formula  symmetry  theory  result  experimental value
orthorhombic BaAg$_2$Te$_2$  No. 62  r2SCAN  calculated density 6.65 g/cc; signed distance to the hull of all other phases (positive above) -21 meV atom⁻¹; cohesive energy of the solid 3.39 eV per atom  -
monoclinic TcSO$_6$F  No. 14  r2SCAN+rVV10  calculated density 3.44 g/cc; signed distance to the hull of all other phases (positive above) -4 meV atom⁻¹; cohesive energy of the solid 4.53 eV per atom  -
calcite-type ScBO$_3$  -  r2SCAN  calculated density 3.44 g/cc; signed distance to the hull of all other phases (positive above) -18 meV atom⁻¹; cohesive energy of the solid 7.02 eV per atom  density 3.45 g/cm³ (calcite type)
tetragonal AcNbO$_4$  No. 88  r2SCAN+rVV10  calculated density 7.03 g/cc; signed distance to the hull of all other phases (positive above) -99 meV atom⁻¹; cohesive energy of the solid 7.13 eV per atom  -
trigonal ZnP$_2$S$_3$  No. 143  r2SCAN+rVV10  calculated density 2.70 g/cc; signed distance to the hull of all other phases (positive above) 49 meV atom⁻¹; cohesive energy of the solid 3.40 eV per atom  -
tetragonal W$_2$B  No. 87  r2SCAN  calculated density 17.08 g/cc; cohesive energy of the solid 7.64 eV per atom; density of states at the Fermi energy 0.52 per eV per atom  W2B (tetragonal, I4/mcm): density 17.09 g/cm³ (theoretical (X-ray) density)
monoclinic NiP$_2$  No. 15  r2SCAN  calculated density 4.55 g/cc; signed distance to the hull of all other phases (positive above) 20 meV atom⁻¹; cohesive energy of the solid 4.22 eV per atom  density 4.62 g/cm³
tetragonal B$_2$O$_3$  No. 92  r2SCAN+rVV10  calculated density 2.21 g/cc; signed distance to the hull of all other phases (positive above) 40 meV atom⁻¹; cohesive energy of the solid 6.77 eV per atom  B2O3 (amorphous, vitreous): density 1.81 g/cm³; B2O3 (phase not stated): cohesive energy 748.81 kcal/mol (single crystal, 0 K)